Task: estimate the rev-vdW-DF2//r²SCAN+rVV10 result for CH$_{4}$ on hydroxylated SrO-terminated tetragonal SrTiO$_{3}$(001) with 3.3 μ2-OH (Sr–OH–Sr) and 3.3 lattice OH per nm² (non-dissociative adsorption, θ = 0.83 nm⁻²) (remark: not checked against measurements; the real surface's reconstruction is left out; the surface is metastable, as it has a lower form).
Answer: adsorbate binding energy E$_{b}$ (more negative = stronger binding) -0.17 eV

Task: estimate the r²SCAN+rVV10//rev-vdW-DF2 result for Cl on tetragonal WSi$_{2}$(112), Si-terminated and precovered with 8.0 Cl adatoms/nm² (supercell area of 1.24 nm²) (remark: the same calculation in rev-vdW-DF2 missed its lab check on clean surfaces; the surface itself rearranges; the layer rearranges into a lower form than its reference; the layer has a lower arrangement that the search missed; may include a further rebuilding of the surface).
Answer: adsorption energy ΔE$_{ads}$ (exothermic negative) -2.92 eV